bixbyite In₂O₃ (Ia3̄), In-site Ag (AgIn), on the In site with 6 O neighbours at a mean 2.18 Å, net spin 0 μB at charge +2 and 1 μB at charge +1 by DD-r²SCAN (remark: a lower electronic state was found; from an extrapolated curve; such barriers missed their lab check, and real ones can be far lower) -> E_b,n (classical, CC diagram, q = +2 before capture) 1.02 eV
amorphous HfO₂ on single-layer WSe₂, added Cl atom (bonded to 1 Hf at 2.38 Å; 1.2 Å into the amorphous HfO2 from the interface) at an O dangling bond (backed by one Hf) with Cl in place of the O (charge 0; 1.2 Å into the amorphous HfO2 from the interface) in a stack by PBEsol ΔSCF on HSE06+D3(BJ) geometries (remark: atoms' shifts narrowly missed their lab check; one small model of the interface) -> Cl 2p3/2 BE with respect to the VBM of monolayer WSe₂ (calibrated to one measured peak) 197.49 eV
reaction Al(C2H5)3* → Al(C2H5)2* + C2H5* on Al-terminated RuAl(100) precovered with 1.9 dmbd per nm², 1.61 nm² cell, dmbd: 2,3-dimethylbutadiene by RPBE//rev-vdW-DF2 (remark: the layer rearranges into a higher form than its reference, and a lower one may exist; the reactant is unbound in this method, so this means little) -> energy barrier for the surface reaction from the adsorbed initial state 1.25 eV
clean TiN(100) slab, band of the rock of CH3 bonded to Si (the 3rd highest in wavenumber of 3 such; one mode per cell) at the reacting site after the step SiMe3Cl → SiMe3* + Cl*, 1.2 nm² cell by rev-vdW-DF2 (remark: such values missed their lab check in r2SCAN+rVV10; the product may have lower forms) -> ν̃_harm 672 1/cm